First-principles data

| Formula | Case | Functional | Remark | Fermi level position above the GaN VBM where the stable charge state changes between +1 and 0 [eV] |
|---|---|---|---|---|
| O on N's site with added H near the interface of Al2O3 on GaN(0001) | 6.2 Å deep in GaN, interface 2, N-face (000-1) GaN/Al2O3 | TASK | one site in one model; a metastable level in HSE06; the passivant doesn't stay bonded at the defect; the same calculation in HSE06 missed its lab check | 0.46 |